| compound | symmetry | case | theory | remark | result |
|---|---|---|---|---|---|
| Ga<sub>2</sub>B<sub>3</sub> | C2/m | - | r2SCAN meta-GGA | - | density 4.84 g/cm³; energy above competing phases 121 meV/atom; cohesive energy 4.73 eV/atom; states at Fermi level 0.13 per eV per atom |
| V<sub>3</sub>SnO<sub>8</sub> | P1 | - | r2SCAN+U | - | formation energy -2.3 eV per atom |
| Sc<sub>3</sub>Ge<sub>2</sub> | I-42d | - | r2SCAN meta-GGA | - | formation energy -0.8 eV per atom |
| Pd<sub>3</sub>Fe<sub>2</sub> | Cmcm | - | r2SCAN meta-GGA | - | bulk modulus 172 GPa |
| Ca<sub>2</sub>BaO<sub>3</sub> | P3 | - | r2SCAN meta-GGA | - | density 4.42 g/cm³; energy above competing phases 69 meV/atom; cohesive energy 5.45 eV/atom |
| Y<sub>2</sub>La<sub>2</sub>Ca<sub>7</sub>O<sub>9</sub> | I4/mmm | - | r2SCAN meta-GGA | - | bulk modulus 85 GPa |
| TaMnO<sub>4</sub> | I4<sub>1</sub>md | - | r2SCAN meta-GGA | - | density 7.45 g/cm³; cohesive energy 6.43 eV/atom |
| SnInSiSb | P4/nmm | - | r2SCAN+rVV10 | - | magnetic moment 0.0 μB per atom |
| BeMoO4 | I-4 | - | derived from AFQMC on cohesion (with the RPA's size correction) | - | correlation contribution to the cohesive energy 2.64 eV per atom |
| YCuS2 | Pnma | (100) surface | r2SCAN meta-GGA | - | surface energy 0.6 J/m² |
| Rh<sub>4</sub>FeY<sub>5</sub>H<sub>30</sub> | R-3m | - | DFT (PBEsol) | the magnetic order is undecided | largest atomic moment 0.74 μB; magnetisation 0.04 T; size of the spin polarisation at Fermi level 78 %; lead of parallel spins over the best other order 0.0 meV per magnetic atom |
| VZr<sub>2</sub>Si | P4/nmm | - | r2SCAN meta-GGA | - | volume 18 Å³ per atom |